Computed values

V2Cr2Al5 (Immm)
functional: PBEsol+SOC
net spin moment: 0.20 μB per atom

NaMgCuF6 (P312)
functional: HSE06
net spin moment: 0.22 μB per atom

Sc5CoGa4 (P4/mmm)
functional: r2SCAN
net spin moment: 0.07 μB per atom

NiSb2O6 (P42/mnm), (100) surface, 9.3 Å film
functional: HSE06
net spin moment: 0.22 μB per atom

(110) CeAgCd2 surface (Fm-3m), film thickness 5.0 Å
functional: r2SCAN
net spin moment: 0.29 μB per atom

CrPt (P4/mmm)
functional: PBEsol
net spin moment: 0.38 μB per atom

L21 GdCu2In
functional: PBEsol+SOC
net spin moment: 1.75 μB per atom

BaRuCoO5 (C2/c), (010) surface, 9.3 Å film
functional: PBEsol
net spin moment: 0.25 μB per atom

Mn2Co3Al (Cmmm), (100) surface, 7.9 Å film
functional: PBEsol
net spin moment: 1.38 μB per atom

ZnReF6 (R-3)
functional: PBEsol
net spin moment: 0.38 μB per atom

Co3PtPd2, (100) surface slab, about 11 Å thick, orientation given in the ordered crystal's axes, with iridium in place of the outermost palladium
functional: PBEsol
net spin moment: 1.15 μB per atom

KCrS2 (P-3m1)
functional: r2SCAN
net spin moment: 0.75 μB per atom

(110) Cr4SnS8 surface (F-43m), film thickness 10.6 Å
functional: TM
net spin moment: 0.82 μB per atom

(100) TbRh2Ge2 surface (I4/mmm), film thickness 6.1 Å
functional: PBEsol
net spin moment: 1.17 μB per atom

BaAgVTe3 (P21/m), (010) surface, 8.5 Å film
functional: HISS
net spin moment: 0.33 μB per atom

SrNiF4 (Cmc21)
functional: LDA
remark: not the ground state
net spin moment: 0.33 μB per atom

(100) SrFeRhAs2 surface (I-4m2), film thickness 4.0 Å
functional: HSE06
net spin moment: 0.65 μB per atom

(111) Fe3As surface (Pm-3m), film thickness 6.2 Å
functional: PBEsol
net spin moment: 1.79 μB per atom

Ti3Cr2N5 (Immm)
functional: r2SCAN
net spin moment: 0.45 μB per atom

(101) Fe2PtPdNi2 surface (P4/mmm), film thickness 10.2 Å
functional: HSE06
net spin moment: 1.49 μB per atom

RuTlF6 (R-3m)
functional: HSE06
net spin moment: 0.38 μB per atom

(110) TiVO4 surface (Pmma), film thickness 7.9 Å
functional: HISS
net spin moment: 0.17 μB per atom

Ti2CrCN2 (Immm)
functional: HSE06
net spin moment: 0.41 μB per atom

(110) FePt2Zn surface (P4/mmm), film thickness 9.8 Å
functional: WC
net spin moment: 0.86 μB per atom

WV3Se8 (Cm)
functional: HSE06+D3(BJ)
net spin moment: 0.25 μB per atom

Fe2Pd8Au, (001) surface slab, ≈12-Å-thick layer, indices in the ordered crystal's lattice basis
functional: HSE06
remark: doubtful: the cells may be in different spin or electronic states, so their differences needn't come from the stated change
net spin moment: 0.87 μB per atom

Co5PdCu2O2 (I4/mmm)
functional: r2SCAN
net spin moment: 0.79 μB per atom

Cu2RuBr6 (R-3)
functional: PBEsol+SOC
net spin moment: 0.22 μB per atom

(100) BaCuCoF6 surface (C2), film thickness 11.2 Å
functional: HSE06
net spin moment: 0.44 μB per atom

MnCo4Ga5 (P4/mmm), (110) surface, 5.9 Å film
functional: LDA
remark: doubtful
net spin moment: 0.33 μB per atom

Co2Pt2NiAl, (010) surface slab, about 7 Å thick, orientation given in the ordered crystal's axes, with copper in place of the outermost aluminum
functional: HISS
net spin moment: 0.92 μB per atom

(110) MnFeGa surface (I4mm), film thickness 5.5 Å
functional: PBEsol
remark: doubtful: the cells may be in different spin or electronic states, so their differences needn't come from the stated change
net spin moment: 0.63 μB per atom